DFT results

We ran SevenNet-0 (machine-learned potential) on tetragonal Sr4OSe3 in P4/mmm and found that its ΔEf is -2.09 eV atom⁻¹.
When AlMoIrRh in Pmmm is calculated with LDA, the ΔEf is -0.29 eV atom⁻¹.
When tetragonal GeSc2Te4 in I-4m2 is calculated with PBEsol, the ΔEf is -0.82 eV atom⁻¹.
We ran PET-OMat-S (machine-learned potential) on tetragonal Cu3TaSe4 in I-42m and found that its ΔEf is -0.34 eV atom⁻¹.
We ran PBEsol on tetragonal Ti2Cu4Ni2B in I4/mmm and found that its ΔEf is -0.04 eV atom⁻¹.
We ran HSE06 on BaOsF6 in R-3 and found that its ΔEf is -2.72 eV atom⁻¹.
We ran MACE-MPA-0 (machine-learned potential) on Fe3Pt2Ni5 in P3m1 and found that its ΔEf is 0.02 eV atom⁻¹.
We ran r²SCAN on tetragonal Pd2CuIn in P4/mmm and found that its ΔEf is -0.43 eV atom⁻¹.
When hexagonal W2Fe3P in P6_3/mmc is calculated with PBEsol, the ΔEf is -0.31 eV atom⁻¹.
When monoclinic HgSb2SeSCl2 in Cm is calculated with r²SCAN, the ΔEf is -0.50 eV atom⁻¹.
We ran revTPSS on cubic NbWMn2 in Fm-3m and found that its ΔEf is -0.04 eV atom⁻¹.
When rhombohedral Mg3VRh4 in R-3m is calculated with LDA (remark: doubtful: it includes the strain energy of another functional's geometry), the ΔEf is -0.49 eV atom⁻¹.
When monoclinic IrPt2PdSi4 in Pm is calculated with r²SCAN, the ΔEf is -0.70 eV atom⁻¹.
When tetragonal Sc3Cu2Cd in P4/mmm is calculated with WC, the ΔEf is -0.29 eV atom⁻¹.
We ran RPA@r2SCAN on CrNb2AlC3 in R3m (remark: doubtful: it includes the strain energy of another functional's geometry) and found that its ΔEf is -0.26 eV atom⁻¹.
We ran PBEsol on rhombohedral HgCd3S3Te in R3m and found that its ΔEf is -0.45 eV atom⁻¹.